First-principles data

The point defect Cl$_\text{Te}$ (site 1 of 3) in Ag$_2$SnTe$_3$ (Fdd2) (1 in 12) was studied in TM (remark: doubtful: it includes the strain energy of another functional's geometry), where its ΔE$_{sub}$ equals -0.56 eV.
Within GGA-PBEsol, CaMnSb$_2$ (P4/nmm) (remark: not the ground state) is found to have a unit-cell edge length a of 4.291 angstrom, a cell parameter along the c axis of 10.23 angstrom, a volumetric mass density of 5.971 g/cm3, a mean nearest-neighbour distance of 2.884 angstrom and a minimum nearest-neighbour distance of 2.633 angstrom. As measured, CaMnSb2 (SrZnSb2 type, Pnma) has a density of 5.43 g/cm³ (single crystal, X-ray density, X-ray diffraction).
Within HSE06, the KTlAu$_2$Te$_2$ (11$\bar{2}$0) surface (P$\bar{3}$m1) (7.0 Å film) is found to have a computed lowest direct bandgap of 1.635 eV.
the BaIrGe (100) surface (P4/nmm) (10.5 Å film) was studied in r²SCAN, where its mean nearest-neighbour distance equals 2.674 angstrom, its height difference between the highest and lowest nuclei in the film equals 9.730 angstrom and its minimum nearest-neighbour distance equals 2.415 angstrom.
Sc$_3$Rh$_4$Cu (R$\bar{3}$m) was studied in PET-OMat-S (machine-learned potential), where its average volume per atom equals 15.8 Å³ per atom.
the Pt$_2$Pd$_2$Ni$_5$ (100) surface (C2/m) (10.4 Å film) was studied in GGA-PBEsol, where its DOS within ~0.2 eV of E$_F$ equals 1.656 states/eV per atom, its spin polarization P close to the Fermi level equals -65.89 % and its maximum spin magnetic moment on a single atom equals 0.866 Bohr magnetons.
Within GGA-PBEsol, orthorhombic InS (Pnnm) is found to have a computed max. energy gap near E$_F$ of 0.802 eV and a computed E$_{gap}$ (HOMO-LUMO) of 0.802 eV. In the lab, it shows a band gap of 2.07 eV (β, orthorhombic, indirect).
Within MACE-MPA-0 (machine-learned potential), the FePt$_3$ (10$\bar{1}$1) surface (P6$_3$/mmc) (9.7 Å film) is found to have a specific surface energy of 1.91 J m⁻².
Within GGA-PBEsol, the point defect v$_\text{Zn}^{×}$ in LaPd$_4$Zn (Cmmm) (36-atom cell, from the pure elements) is found to have a formation energy of 2.38 eV.
The point defect v$_\text{Sb}^{×}$ (site 4 of 4) in InGa$_4$AlSb$_6$ (Cm) (36-atom cell, from the pure elements) was studied in PET-OMat-S (machine-learned potential), where its formation energy equals 2.41 eV.
The point defect v$_\text{H}^{×}$ in portlandite CaH$_2$O$_2$ (70-atom cell, from the pure elements) was studied in HSE06 (remark: doubtful: it includes the strain energy of another functional's geometry), where its formation energy equals 2.98 eV.
the Sc$_3$Zn$_4$Si$_2$ (10$\bar{1}$0) surface (P$\bar{6}$2m) (5.6 Å film) was studied in LDA (remark: doubtful: it includes the strain energy of another functional's geometry), where its specific surface energy equals 2.06 J m⁻².
the Ti$_2$InN (11$\bar{2}$0) surface (R$\bar{3}$m) (4.6 Å film) was studied in LDA (remark: doubtful: it includes the strain energy of another functional's geometry), where its specific surface energy equals 2.17 J m⁻².
Within LC-ωPBE, SrPbSTe (R3m) is found to have a computed E$_g$ of 6.44 eV.
Mo substituting for Bi (site 1 of 2) in La8SnBi4Te3 (R-3m) (1 in 8) was studied in PET-OMat-S (machine-learned potential), where its ΔE$_{sub}$ equals 5.03 eV.
Ti2Ta3Si4 (P21/c) was studied in r²SCAN+SOC (remark: doubtful: it includes the strain energy of another functional's geometry), where its formation energy from the elements equals -0.69 eV per atom.